First-principles data

At the rev-vdW-DF2 level, C2H2_ads on platinum (111) shows a minimum adsorbate–surface C–Pt distance of 2.00 Å, a C–H bond length in the adsorbate of 1.09 Å and a C-C bond length of the adsorbed species of 1.39 Å.